First-principles data

HSE predicts that the Bi_Te defect (site 2 of 4) in ordered Cd0.8Zn0.2S0.2Te0.8 in Cm (site fraction 1/12) has a calculated widest gap near the Fermi level of 0.918 eV and a calculated gap between filled and empty levels of 0.000 eV.